[r2SCAN] Ta3Ag (C2/m): calculated density = 15.13 g/cc, cohesive energy = 6.61 eV per atom, DOS at EF = 0.938 per eV per atom
[r2SCAN] Mg2Cu3Si (P4_132): calculated density = 5.29 g/cc, energy above the convex hull of competing phases = 12 meV/atom, cohesive energy = 3.52 eV per atom, DOS at EF = 0.22 per eV per atom
[r2SCAN] ThPdSn (F-43m): calculated density = 9.74 g/cc, energy above the convex hull of competing phases = -117 meV/atom, cohesive energy = 5.37 eV per atom
[r²SCAN+U] Cu2Mo3O12 (R-3c): calculated density = 3.55 g/cc, energy above the convex hull of competing phases = 90 meV/atom
[r2SCAN] KSc4Zr3N8 (R-3m): calculated density = 5.02 g/cc, energy above the convex hull of competing phases = 15 meV/atom, cohesive energy = 6.44 eV per atom, DOS at EF = 0.07 per eV per atom
[r2SCAN] LiSbO3 (C2/m): calculated density = 5.06 g/cc, cohesive energy = 4.37 eV per atom
[r2SCAN] HgZn4Ga16Ge3As24 (P2): calculated density = 5.44 g/cc, energy above the convex hull of competing phases = 35 meV/atom, cohesive energy = 3.09 eV per atom, DOS at EF = 0.18 per eV per atom
[PBEsol] KLiAu (P4/nmm): calculated density = 5.10 g/cc, energy above the convex hull of competing phases = 114 meV/atom, DOS at EF = 0.47 per eV per atom